DFT results

Q: What does rVV10 give for RhClI2 in C2/m?
A: The ΔHf is -0.71 eV atom⁻¹.

Q: What does DFT (r2SCAN) give for γ-CuMoO₄?
A: The ΔHf is -1.63 eV atom⁻¹.

Task: estimate the rVV10 result for Al1 Fe6 Ga1 in No. 123 (remark: doubtful: it includes the strain energy of another functional's geometry).
Answer: ΔHf -0.15 eV atom⁻¹

Q: What does DFT (r2SCAN) give for Ag1 Mn1 Sn1 Te3 in No. 11 (remark: doubtful: it includes the strain energy of another functional's geometry)?
A: The ΔHf is -0.20 eV atom⁻¹.

Task: estimate the PET-MAD-S 1.6 (machine-learned potential) result for Ge4 La6 Pd3 Pt1 in No. 5.
Answer: ΔHf -1.00 eV atom⁻¹

Task: estimate the LAK result for Ba3 O1 Si1 in No. 140 (remark: doubtful: it includes the strain energy of another functional's geometry).
Answer: ΔHf -1.34 eV atom⁻¹

Task: estimate the hybrid DFT (HSE06) result for Al1 In1 Sc4 in No. 187 (remark: doubtful: it includes the strain energy of another functional's geometry).
Answer: ΔHf -0.42 eV atom⁻¹

Q: What does hybrid DFT (HSE06) give for Ag2 Au3 In3 in No. 193 (remark: doubtful: it includes the strain energy of another functional's geometry)?
A: The ΔHf is -0.17 eV atom⁻¹.

Q: What does DFT (PBEsol) give for Y4SbBi3 in P2/c?
A: The ΔHf is -1.02 eV atom⁻¹.

Task: estimate the DFT (r2SCAN) result for S1 Sc6 Sn2 in No. 164.
Answer: ΔHf -0.83 eV atom⁻¹

Task: estimate the DFT (r2SCAN) result for Ti3Au5 in P4/mmm.
Answer: ΔHf -0.46 eV atom⁻¹

Task: estimate the rSCAN result for Mo1 Ru2 Si3 Zr3 in No. 38 (remark: doubtful: it includes the strain energy of another functional's geometry).
Answer: ΔHf -0.93 eV atom⁻¹

Q: What does DFT (r2SCAN) give for C1 Hf2 N4 Ti3 in No. 107?
A: The ΔHf is -1.81 eV atom⁻¹.

Task: estimate the r2SCAN+rVV10 result for NaAgIn2Te4 in I-42m.
Answer: ΔHf -0.48 eV atom⁻¹

Task: estimate the DFT (LDA) result for HfPtS3Se in Pm.
Answer: ΔHf -1.03 eV atom⁻¹

Task: estimate the DFT (r2SCAN) result for Bi4 Cd3 Mg1 Na2 Rb2 in No. 42.
Answer: ΔHf -0.42 eV atom⁻¹

Q: What does r2SCAN+SOC give for As1 La2 Te1 in No. 123?
A: The ΔHf is -1.83 eV atom⁻¹.

Q: What does rev-vdW-DF2 give for Nb3Ga2C in P4132 (remark: doubtful: it includes the strain energy of another functional's geometry)?
A: The ΔHf is -0.46 eV atom⁻¹.

Task: estimate the DFT (PBEsol) result for Ca1 Pb4 Se5 in No. 87.
Answer: ΔHf -0.83 eV atom⁻¹

Q: What does r2SCAN+rVV10 give for a sheet of BiInSb2Te6 in Pm (1 layer) (remark: doubtful: it includes the strain energy of another functional's geometry)?
A: The ΔHf is -0.17 eV atom⁻¹.

Q: What does PET-OMat-S (machine-learned potential) give for Se4 Sn1 Tl2 Zn1 in No. 121?
A: The ΔHf is -0.48 eV atom⁻¹.

Task: estimate the r2SCAN+SOC result for Bi2 La3 S1 in No. 164 (remark: doubtful: it includes the strain energy of another functional's geometry).
Answer: ΔHf -1.63 eV atom⁻¹

Task: estimate the MACE-MPA-0 (machine-learned potential) result for Cu4 Hf3 Si2 in No. 189.
Answer: ΔHf -0.49 eV atom⁻¹

Q: What does DFT (PBEsol) give for Cu4Zn2SnPbS8 in Pm?
A: The ΔHf is -0.42 eV atom⁻¹.